Computed values

crystal; space group; method; remark; energy of mixing from SrHfO3 and SrZrO3 in the I4/mcm structure [meV/atom]
Sr2HfZrO6; I4/m; SevenNet-l3i5 (machine-learned potential); doubtful: the cell and its end members may not have kept one structure; -0.398